Simulation summary

Within r2SCAN+D3(BJ)-ATM, a neutral H vacancy in hexagonal CaCdPH (space group P6_3mc) (32-atom cell, from the pure elements) is found to have an E_form of 0.80 eV. A neutral Cr vacancy (next to 8 Cr) in VCr3 (space group P4/mmm) (32-atom cell, Cr-rich) was studied in r2SCAN meta-GGA, where its E_form equals 3.91 eV. Within DFT-LDA, a neutral Br vacancy in TlGeSbBr6 (space group P312) (27-atom cell, from the pure elements) (remark: doubtful: it includes the strain energy of another functional's geometry) is found to have an E_form of 2.59 eV. Within HSE06 hybrid DFT, a neutral H interstitial in PtPbAsO6 (space group P312) (27-atom cell, from the pure elements) (remark: doubtful: it includes the strain energy of another functional's geometry) is found to have an E_form of -1.64 eV. Within BEEF-vdW, a neutral N vacancy (next to 1 Y and 5 Zr) in orthorhombic YZr3N4 (space group Cmmm) (32-atom cell, from the pure elements) (remark: doubtful: it includes the strain energy of another functional's geometry) is found to have an E_form of 3.24 eV. A neutral Sc vacancy (next to 1 Ga, 7 Ru and 6 Sc) in Sc4Ru3Ga (space group R-3m) (32-atom cell, from the pure elements) was studied in DFT (PBEsol) (remark: doubtful), where its E_form equals 2.28 eV. Neutral Ta on the W site (14-fold site) in monoclinic HfTa5W6 (space group C2/m) (24-atom cell, from the pure elements) was studied in DFT (PBEsol), where its E_form equals 0.22 eV. Within r2SCAN+D3(BJ), neutral Se on the Ta site in a sheet of TaSe2 (36-atom cell, Se-rich) (remark: doubtful: it includes the strain energy of another functional's geometry) is found to have an E_form of 0.64 eV. Within r2SCAN+D3(BJ), a neutral In-on-Al antisite in Li2InAlSe4 (space group I-42m) (40-atom cell, from the pure elements) (remark: doubtful: it includes the strain energy of another functional's geometry) is found to have an E_form of 0.81 eV. A neutral Na vacancy in rhombohedral NaLi4NBr2 (space group R-3m) (32-atom cell, from the pure elements) was studied in r2SCAN meta-GGA, where its E_form equals 1.62 eV. Within DFT-LDA, a neutral Sb-on-Al antisite (site 3 of 6) in Al6AsSb5 (space group Cm) (48-atom cell, from the pure elements) (remark: doubtful: it includes the strain energy of another functional's geometry) is found to have an E_form of 1.70 eV. Neutral Al on the Te site (site 2 of 2) in orthorhombic SrAl2Te4 (space group Cccm) (28-atom cell, from the pure elements) was studied in optB88-vdW (remark: doubtful: it includes the strain energy of another functional's geometry), where its E_form equals 3.45 eV. Neutral Pt on the Ga site (site 1 of 3) in tetragonal Sr2PtPd3Ga4 (space group P-4m2) (30-atom cell, from the pure elements) was studied in OFR2 (remark: doubtful: it includes the strain energy of another functional's geometry), where its E_form equals 0.39 eV. A neutral Sr vacancy in monoclinic CsSrN9 (space group C2/c) (44-atom cell, from the pure elements) was studied in DFT (PBEsol), where its E_form equals 8.52 eV. Within PET-OMat-S+D3(BJ) (machine-learned potential), neutral interstitial Cu in hexagonal SrAuAs (space group P6_3/mmc) (24-atom cell, from the pure elements) (remark: doubtful) is found to have an E_form of 1.76 eV. Within r2SCAN meta-GGA, neutral interstitial H in tetragonal Ta3Si2 (space group P4/mbm) (30-atom cell, Si-rich) is found to have an E_form of 0.29 eV.